compound	space group	method	result
Cs3PuO4(OH)2·3H2O	C2/c, #15	r²SCAN+U	number of 2p electrons per oxygen atom in filled states 4.8; barycentre of the filled part of the O 2p band referenced to the valence band edge Ev -2.50 eV; number of 1s electrons per hydrogen atom in filled states 0.4; barycentre of the filled part of the H 1s band referenced to the valence band edge Ev -6.58 eV
Ba3Cu2F12	Pnnm	r²SCAN	number of 5p electrons per barium atom in filled states 6.0; barycentre of the filled part of the Ba 5p band referenced to the valence band edge Ev -8.97 eV; number of 3d electrons per copper atom in filled states 8.7; barycentre of the filled part of the Cu 3d band referenced to the valence band edge Ev -3.66 eV; number of 2p electrons per fluorine atom in filled states 5.7; barycentre of the filled part of the F 2p band referenced to the valence band edge Ev -2.14 eV
hafnium manganese arsenide HfMnAs	P21/m, #11	r²SCAN	number of 4p electrons per arsenic atom in filled states 3.8; arsenic 4p band centre (filled states only, Fermi level at zero) -4.99 eV
nickel aluminum silicide Ni5AlSi2	Pbam, #55	r²SCAN	number of 3d electrons per nickel atom in filled states 8.9; nickel 3d band centre (filled states only, Fermi level at zero) -2.44 eV; number of 3p electrons per aluminum atom in filled states 2.5; aluminum 3p band centre (filled states only, Fermi level at zero) -5.16 eV; number of 3p electrons per silicon atom in filled states 3.0; silicon 3p band centre (filled states only, Fermi level at zero) -5.16 eV
intermetallic NbV5Mo6	Immm, #71	r²SCAN	number of 4d electrons per niobium atom in filled states 4.3; niobium 4d band centre (filled states only, Fermi level at zero) -2.31 eV; number of 3d electrons per vanadium atom in filled states 3.9; vanadium 3d band centre (filled states only, Fermi level at zero) -1.59 eV; number of 4d electrons per molybdenum atom in filled states 5.3; molybdenum 4d band centre (filled states only, Fermi level at zero) -2.13 eV
C11H9BrN4S	Pc, #7	r²SCAN+rVV10	number of 2p electrons per carbon atom in filled states 2.7; barycentre of the filled part of the C 2p band referenced to the valence band edge Ev -5.23 eV; number of 1s electrons per hydrogen atom in filled states 0.7; barycentre of the filled part of the H 1s band referenced to the valence band edge Ev -5.77 eV; number of 2p electrons per nitrogen atom in filled states 3.3; barycentre of the filled part of the N 2p band referenced to the valence band edge Ev -4.47 eV
C2H10F7N2Ta	C2/c, #15	r²SCAN+rVV10	number of 2p electrons per carbon atom in filled states 3.0; barycentre of the filled part of the C 2p band referenced to the valence band edge Ev -3.38 eV; number of 2p electrons per fluorine atom in filled states 5.6; barycentre of the filled part of the F 2p band referenced to the valence band edge Ev -1.96 eV
Nb3VMo4	Pmmm	r²SCAN	number of 4d electrons per niobium atom in filled states 4.2; niobium 4d band centre (filled states only, Fermi level at zero) -2.17 eV; number of 3d electrons per vanadium atom in filled states 3.8; vanadium 3d band centre (filled states only, Fermi level at zero) -1.48 eV; number of 4d electrons per molybdenum atom in filled states 5.3; molybdenum 4d band centre (filled states only, Fermi level at zero) -2.05 eV
intermetallic Ca3Mg2Al4	C2/m, #12	r²SCAN	number of 3p electrons per aluminum atom in filled states 3.0; aluminum 3p band centre (filled states only, Fermi level at zero) -2.06 eV
cesium lanthanum actinium telluride Cs3LaAc2Te6	C2/m, #12	r²SCAN+rVV10	number of 5f electrons per actinium atom in filled states 0.4; barycentre of the filled part of the Ac 5f band referenced to the valence band edge Ev -1.84 eV; number of 5s electrons per tellurium atom in filled states 1.7; barycentre of the filled part of the Te 5s band referenced to the valence band edge Ev -9.54 eV; number of 5p electrons per tellurium atom in filled states 4.8; barycentre of the filled part of the Te 5p band referenced to the valence band edge Ev -1.03 eV
intermetallic Ba2Cu2Zn3	C2/m, #12	r²SCAN	number of 5p electrons per barium atom in filled states 6.0; barium 5p band centre (filled states only, Fermi level at zero) -14.15 eV; number of 3d electrons per copper atom in filled states 9.8; copper 3d band centre (filled states only, Fermi level at zero) -3.10 eV; number of 3d electrons per zinc atom in filled states 10; zinc 3d band centre (filled states only, Fermi level at zero) -7.36 eV
intermetallic Y2Ni3PtGa4	P-4m2, #115	r²SCAN	number of 4d electrons per yttrium atom in filled states 2.0; yttrium 4d band centre (filled states only, Fermi level at zero) -2.57 eV; number of 3d electrons per nickel atom in filled states 8.9; nickel 3d band centre (filled states only, Fermi level at zero) -1.88 eV; number of 5d electrons per platinum atom in filled states 8.9; platinum 5d band centre (filled states only, Fermi level at zero) -3.86 eV
cerium iron hydride CeFe2H6	P6/mmm, #191	r²SCAN	number of 5d electrons per cerium atom in filled states 2.0; cerium 5d band centre (filled states only, Fermi level at zero) -4.47 eV; number of 4f electrons per cerium atom in filled states 1.2; cerium 4f band centre (filled states only, Fermi level at zero) -0.61 eV; number of 3d electrons per iron atom in filled states 6.8; iron 3d band centre (filled states only, Fermi level at zero) -3.30 eV
intermetallic VPt6Sn	P4/mmm, #123	r²SCAN	number of 5p electrons per tin atom in filled states 2.6; tin 5p band centre (filled states only, Fermi level at zero) -5.44 eV
intermetallic Ti3Ir2Sn3	P-62m, #189	r²SCAN	number of 5p electrons per tin atom in filled states 2.9; tin 5p band centre (filled states only, Fermi level at zero) -3.78 eV
lanthanum yttrium cobalt oxide LaYCo2O6	Pmc21, #26	r²SCAN+U	number of 5d electrons per lanthanum atom in filled states 1.2; barycentre of the filled part of the La 5d band referenced to the valence band edge Ev -2.87 eV; number of 4f electrons per lanthanum atom in filled states 0.2; barycentre of the filled part of the La 4f band referenced to the valence band edge Ev -1.82 eV; number of 4d electrons per yttrium atom in filled states 1.1; barycentre of the filled part of the Y 4d band referenced to the valence band edge Ev -2.96 eV
Sc4Pd3Ga16	P4/mmm	r²SCAN	number of 4p electrons per gallium atom in filled states 2.1; gallium 4p band centre (filled states only, Fermi level at zero) -4.06 eV
Cs2PoBr2Cl4	I4/mmm	r²SCAN+rVV10	number of 5p electrons per cesium atom in filled states 6.0; barycentre of the filled part of the Cs 5p band referenced to the valence band edge Ev -6.53 eV; number of 6p electrons per polonium atom in filled states 2.5; number of 4p electrons per bromine atom in filled states 5.5; barycentre of the filled part of the Br 4p band referenced to the valence band edge Ev -1.20 eV; number of 3p electrons per chlorine atom in filled states 5.5
barium vanadium fluoride BaV2F7	P21/c, #14	r²SCAN+U	number of 5p electrons per barium atom in filled states 6.0; barycentre of the filled part of the Ba 5p band referenced to the valence band edge Ev -13.12 eV; number of 3d electrons per vanadium atom in filled states 3.2; barycentre of the filled part of the V 3d band referenced to the valence band edge Ev -2.23 eV; number of 2p electrons per fluorine atom in filled states 5.6; barycentre of the filled part of the F 2p band referenced to the valence band edge Ev -6.28 eV
intermetallic VNi6Al	P4/mmm, #123	r²SCAN	number of 3d electrons per vanadium atom in filled states 3.9; vanadium 3d band centre (filled states only, Fermi level at zero) -2.98 eV; number of 3d electrons per nickel atom in filled states 8.9; nickel 3d band centre (filled states only, Fermi level at zero) -2.28 eV; number of 3p electrons per aluminum atom in filled states 2.5; aluminum 3p band centre (filled states only, Fermi level at zero) -4.44 eV
potassium scandium neptunium telluride K3Sc3NpTe8	R-3m, #166	r²SCAN+rVV10	number of 5s electrons per tellurium atom in filled states 1.8; barycentre of the filled part of the Te 5s band referenced to the valence band edge Ev -10.31 eV; number of 5p electrons per tellurium atom in filled states 4.7; barycentre of the filled part of the Te 5p band referenced to the valence band edge Ev -1.89 eV
Ba2Pd(OH)6	P21/c, #14	r²SCAN	number of 5p electrons per barium atom in filled states 5.9; barycentre of the filled part of the Ba 5p band referenced to the valence band edge Ev -11.23 eV; number of 4d electrons per palladium atom in filled states 8.6; barycentre of the filled part of the Pd 4d band referenced to the valence band edge Ev -1.37 eV; number of 2p electrons per oxygen atom in filled states 5.1; barycentre of the filled part of the O 2p band referenced to the valence band edge Ev -3.29 eV
Na2GeTeO6	P-31c, #163	r²SCAN	number of 4s electrons per germanium atom in filled states 0.6; barycentre of the filled part of the Ge 4s band referenced to the valence band edge Ev -6.81 eV; number of 4p electrons per germanium atom in filled states 0.9; barycentre of the filled part of the Ge 4p band referenced to the valence band edge Ev -3.80 eV; number of 5s electrons per tellurium atom in filled states 0.8; barycentre of the filled part of the Te 5s band referenced to the valence band edge Ev -9.03 eV
lanthanum iron iridium germanide LaFeIrGe2	I-4m2, #119	r²SCAN	number of 5d electrons per iridium atom in filled states 8.1; iridium 5d band centre (filled states only, Fermi level at zero) -3.11 eV; number of 4s electrons per germanium atom in filled states 1.4; germanium 4s band centre (filled states only, Fermi level at zero) -9.42 eV; number of 4p electrons per germanium atom in filled states 2.9; germanium 4p band centre (filled states only, Fermi level at zero) -3.59 eV
Ba8SbP3I4	R-3m, #166	r²SCAN+rVV10	number of 3p electrons per phosphorus atom in filled states 5.0; barycentre of the filled part of the P 3p band referenced to the valence band edge Ev -0.45 eV; number of 5p electrons per iodine atom in filled states 5.7; barycentre of the filled part of the I 5p band referenced to the valence band edge Ev -3.59 eV
rubidium tin chloride Rb2SnCl6	Fm-3m, #225	r²SCAN+rVV10	number of 4p electrons per rubidium atom in filled states 6.0; barycentre of the filled part of the Rb 4p band referenced to the valence band edge Ev -8.45 eV; number of 5s electrons per tin atom in filled states 1.0; barycentre of the filled part of the Sn 5s band referenced to the valence band edge Ev -7.62 eV; number of 5p electrons per tin atom in filled states 1.8; number of 3p electrons per chlorine atom in filled states 5.5
palladium indium germanide Pd7InGe2	I4/mmm, #139	r²SCAN	number of 4s electrons per germanium atom in filled states 1.4; germanium 4s band centre (filled states only, Fermi level at zero) -9.62 eV; number of 4p electrons per germanium atom in filled states 2.7; germanium 4p band centre (filled states only, Fermi level at zero) -4.33 eV
intermetallic Ag3Ga11	Cm, #8	r²SCAN	number of 4d electrons per silver atom in filled states 9.7; silver 4d band centre (filled states only, Fermi level at zero) -5.42 eV; number of 4s electrons per gallium atom in filled states 1.2; gallium 4s band centre (filled states only, Fermi level at zero) -6.06 eV; number of 4p electrons per gallium atom in filled states 2.0; gallium 4p band centre (filled states only, Fermi level at zero) -3.83 eV
Ba4Sb2SiS11	Cmc21, #36	r²SCAN+rVV10	number of 5p electrons per barium atom in filled states 6.0; barycentre of the filled part of the Ba 5p band referenced to the valence band edge Ev -12.59 eV; number of 5s electrons per antimony atom in filled states 1.8; barycentre of the filled part of the Sb 5s band referenced to the valence band edge Ev -8.37 eV; number of 5p electrons per antimony atom in filled states 2.5; number of 3p electrons per silicon atom in filled states 2.3
intermetallic La2CoCuZn	P21/m, #11	r²SCAN	number of 3d electrons per copper atom in filled states 9.7; copper 3d band centre (filled states only, Fermi level at zero) -3.11 eV; number of 3d electrons per zinc atom in filled states 10; zinc 3d band centre (filled states only, Fermi level at zero) -7.27 eV
CaLa4Si3O13	P63, #173	r²SCAN	number of 5d electrons per lanthanum atom in filled states 1.1; barycentre of the filled part of the La 5d band referenced to the valence band edge Ev -2.40 eV; number of 4f electrons per lanthanum atom in filled states 0.2; barycentre of the filled part of the La 4f band referenced to the valence band edge Ev -1.43 eV; number of 3p electrons per silicon atom in filled states 0.9; barycentre of the filled part of the Si 3p band referenced to the valence band edge Ev -3.74 eV
NaUO2Br2	Amm2, #38	r²SCAN+U	number of 6d electrons per uranium atom in filled states 1.6; barycentre of the filled part of the U 6d band referenced to the valence band edge Ev -3.39 eV; number of 5f electrons per uranium atom in filled states 2.6; barycentre of the filled part of the U 5f band referenced to the valence band edge Ev -1.39 eV; number of 2p electrons per oxygen atom in filled states 4.5; barycentre of the filled part of the O 2p band referenced to the valence band edge Ev -2.85 eV